DFT results

When the reaction O-[C3H9Si]* + Hf(OiPr)4 → O-Hf(OiPr)3* + [C3H9Si]OiPr (Hf(OiPr)4 = tetraisopropoxohafnium) at a full inhibitor layer of (dimethylamino)trimethylsilane (bound by SiMe3(NMe2) + H* → SiC3H9* + C2H7N; 2.5 per nm²) on amorphous HfO2 with 6.7×10¹⁴ OH/cm² (1.19 nm² cell) is calculated with r2SCAN+rVV10 (remark: one patch of a glass that a learned potential made), the smaller reactive Si-O separation at the transition state is 1.84 Å, the larger reactive Si-O separation at the transition state is 2.29 Å, the smaller reactive Hf-O separation at the transition state is 2.13 Å and the larger reactive Hf-O separation at the transition state is 2.16 Å. When the reaction O-H* + RuCp2 → O-Ru(C5H5)* + CpH (RuCp2 = bis(cyclopentadienyl)ruthenium) on amorphous SiO2 after drying, with exposed, strained Si and a free OH coverage of 1.4 per nm² (1.45 nm² cell, gas at 10 Pa) is calculated with transition-state theory on optB88-vdW//r2SCAN+rVV10 (remark: not checked against measurements; one patch of a glass that a learned potential made; the slab has a lower form), the E_a,des of the gaseous product at 250 °C (Arrhenius) is 1.43 eV and the base-10 logarithm of the product desorption rate constant in s⁻¹ at 250 °C is 4.7.